First-principles data

[r²SCAN] Sc2Sr3O6 (space group #139): volume = 15.0 Å³ per atom
[r²SCAN] RuY3 (space group #62): volume = 26.9 Å³ per atom